DFT results

1. cubic ZrO$_2$ (110) with an orthorhombic CuSe$_2$ (010) overlayer: r2SCAN+rVV10 (remark: this method failed a lab check: work of separation) interface separation energy 0.620 J/m2
2. β-BeO$_2$H$_2$ (011) with a cubic Si (100) overlayer: r2SCAN+rVV10 interface separation energy 0.958 J/m2, minimum distance across the interface d$_{min}$ 1.74 angstrom, dipole potential step across the interface 1.63 eV